Simulation summary

CoRh4Al5 (P4/mmm) was studied in r2SCAN, where its mean imaginary dielectric constant ε₂ due to interband transitions at wavelengths of 800 to 2500 nm equals 25.